compound, symmetry, system, method, result
tetragonal AgSn₂, No. 139, -, GGA-PBEsol, mean atomic volume 22.9 Å³/atom
rhombohedral Li₈HfO₆, No. 148, +2% uniaxial strain along [0001], GGA-PBE, conduction-band effective mass 1.55 m₀